Computed values

GFN1-xTB (tight binding) gives B2NP (space group Pmc21) a polycrystalline longitudinal elastic wave velocity v_l of 12.64 km/s, a transverse sound velocity v_t of the polycrystalline aggregate of 7.933 km/s and a Debye temperature from elastic wave velocities of 1260 K.
MACE-MPA-0 (machine-learned potential) predicts that ZrFe4Pd (space group F-43m) has a polycrystalline longitudinal elastic wave velocity v_l of 6.031 km/s, a transverse sound velocity v_t of the polycrystalline aggregate of 3.173 km/s and a Debye temperature from elastic wave velocities of 438.5 K.
GGA-PBEsol gives CrMoNi8 (space group P4/m) a polycrystalline longitudinal elastic wave velocity v_l of 6.482 km/s, a transverse sound velocity v_t of the polycrystalline aggregate of 3.399 km/s and a Debye temperature from elastic wave velocities of 511.6 K.
GGA-PBEsol predicts that YSc5N4 (space group C2/m) has a polycrystalline longitudinal elastic wave velocity v_l of 7.296 km/s, a transverse sound velocity v_t of the polycrystalline aggregate of 4.243 km/s and a Debye temperature from elastic wave velocities of 574.2 K.
PET-MAD-S 1.6 (machine-learned potential) gives LiScAuAl (space group F-43m) a polycrystalline longitudinal elastic wave velocity v_l of 4.723 km/s, a transverse sound velocity v_t of the polycrystalline aggregate of 2.633 km/s and a Debye temperature from elastic wave velocities of 341.8 K.
GGA-PBEsol gives Al3B2As5 (space group Imm2) a polycrystalline longitudinal elastic wave velocity v_l of 6.250 km/s, a transverse sound velocity v_t of the polycrystalline aggregate of 3.646 km/s and a Debye temperature from elastic wave velocities of 453.0 K.
GGA-PBEsol predicts that Ca2AuNi2 (space group Immm) has a polycrystalline longitudinal elastic wave velocity v_l of 4.199 km/s, a transverse sound velocity v_t of the polycrystalline aggregate of 2.161 km/s and a Debye temperature from elastic wave velocities of 271.1 K.
GGA-PBEsol gives TiNb2CN2 (space group Amm2) a polycrystalline longitudinal elastic wave velocity v_l of 8.481 km/s, a transverse sound velocity v_t of the polycrystalline aggregate of 4.838 km/s and a Debye temperature from elastic wave velocities of 730.6 K.
GGA-PBEsol gives RuCu3 (space group Cmmm) a polycrystalline longitudinal elastic wave velocity v_l of 5.568 km/s, a transverse sound velocity v_t of the polycrystalline aggregate of 2.824 km/s and a Debye temperature from elastic wave velocities of 411.5 K.
PET-MAD-S 1.6 (machine-learned potential) predicts that Nb2WMo (space group Fm-3m) has a polycrystalline longitudinal elastic wave velocity v_l of 4.485 km/s, a transverse sound velocity v_t of the polycrystalline aggregate of 2.251 km/s and a Debye temperature from elastic wave velocities of 292.5 K.
PET-OMat-S (machine-learned potential) predicts that WPdNi4 (space group F-43m) has a polycrystalline longitudinal elastic wave velocity v_l of 5.545 km/s, a transverse sound velocity v_t of the polycrystalline aggregate of 2.991 km/s and a Debye temperature from elastic wave velocities of 433.4 K.
HSE06 hybrid DFT gives Mg2Cd2Zn2Te5Se (space group C2) a polycrystalline longitudinal elastic wave velocity v_l of 3.636 km/s, a transverse sound velocity v_t of the polycrystalline aggregate of 1.854 km/s and a Debye temperature from elastic wave velocities of 196.0 K.
GGA-PBEsol gives BaSrNi2Si2 (space group Imma) a polycrystalline longitudinal elastic wave velocity v_l of 3.321 km/s, a transverse sound velocity v_t of the polycrystalline aggregate of 1.986 km/s and a Debye temperature from elastic wave velocities of 227.0 K.
GGA-PBEsol gives Ga4Al3As7 (space group R3m) a polycrystalline longitudinal elastic wave velocity v_l of 5.228 km/s, a transverse sound velocity v_t of the polycrystalline aggregate of 3.003 km/s and a Debye temperature from elastic wave velocities of 350.6 K.
MACE-MPA-0 (machine-learned potential) gives NiGaP (space group F-43m) a polycrystalline longitudinal elastic wave velocity v_l of 4.578 km/s, a transverse sound velocity v_t of the polycrystalline aggregate of 1.918 km/s and a Debye temperature from elastic wave velocities of 266.0 K.
GGA-PBEsol gives Ga4As3Bi (space group P-43m) a polycrystalline longitudinal elastic wave velocity v_l of 4.226 km/s, a transverse sound velocity v_t of the polycrystalline aggregate of 2.417 km/s and a Debye temperature from elastic wave velocities of 274.3 K.
PET-OMAD-S (machine-learned potential) gives TiOsIrAl (space group F-43m) a polycrystalline longitudinal elastic wave velocity v_l of 5.428 km/s, a transverse sound velocity v_t of the polycrystalline aggregate of 3.054 km/s and a Debye temperature from elastic wave velocities of 420.8 K.
PET-MAD-S 1.6 (machine-learned potential) gives ZrNbAl4 (space group F-43m) a polycrystalline longitudinal elastic wave velocity v_l of 7.300 km/s, a transverse sound velocity v_t of the polycrystalline aggregate of 4.549 km/s and a Debye temperature from elastic wave velocities of 586.4 K.
PET-OMAD-S (machine-learned potential) gives strontiofluorite (SrF2) (relaxed from the fluorite structure) a polycrystalline longitudinal elastic wave velocity v_l of 5.267 km/s, a transverse sound velocity v_t of the polycrystalline aggregate of 2.848 km/s and a Debye temperature from elastic wave velocities of 376.3 K. Experiment gives SrF2 (Fm-3m) a longitudinal speed of sound of 5.208 km/s (300 K, Hill average of single-crystal elastic constants), a transverse speed of sound of 2.84 km/s (fluorite, polycrystal) and a Debye temperature of 380 K.
PET-MAD-S 1.6 (machine-learned potential) predicts that LiScAuIn (space group F-43m) has a polycrystalline longitudinal elastic wave velocity v_l of 4.043 km/s, a transverse sound velocity v_t of the polycrystalline aggregate of 2.169 km/s and a Debye temperature from elastic wave velocities of 274.2 K.
PET-OMat-S (machine-learned potential) predicts that half-Heusler HfNiPb has a polycrystalline longitudinal elastic wave velocity v_l of 4.084 km/s, a transverse sound velocity v_t of the polycrystalline aggregate of 2.306 km/s and a Debye temperature from elastic wave velocities of 281.9 K.
GGA-PBEsol predicts that MgGeAsP (space group I212121) has a polycrystalline longitudinal elastic wave velocity v_l of 5.214 km/s, a transverse sound velocity v_t of the polycrystalline aggregate of 2.748 km/s and a Debye temperature from elastic wave velocities of 320.7 K.
PET-MAD-S 1.6 (machine-learned potential) gives NaYOsH6 (space group F-43m) a polycrystalline longitudinal elastic wave velocity v_l of 4.616 km/s, a transverse sound velocity v_t of the polycrystalline aggregate of 2.684 km/s and a Debye temperature from elastic wave velocities of 415.2 K.
GGA-PBEsol gives Sc2InAlGaN5 (space group Cm) a polycrystalline longitudinal elastic wave velocity v_l of 7.904 km/s, a transverse sound velocity v_t of the polycrystalline aggregate of 4.559 km/s and a Debye temperature from elastic wave velocities of 686.6 K.